First-principles data

Crystal & Symmetry & Case & Functional & Remark & Result \\
\hline
orthorhombic Zn$_{2}$NiMnTe$_{4}$ & Pmm2 & P dopant on a Te site (next to 2 Mn and 2 Zn), +2% equibiaxial strain parallel to (001), a {001} plane of the underlying tetragonal lattice, P doping level 25% & PW91 & doubtful: the moment doesn't fit the electron count, so bands are partly filled on this k-mesh & net spin magnetization integrated over the cell 3.235 Bohr magnetons; maximum site-projected spin moment 3.803 Bohr magnetons \\
PtNiGe2 & P21/m & - & MACE-MPA-0 (machine-learned potential) & - & cell volume per atom 15.4 Å³ per atom \\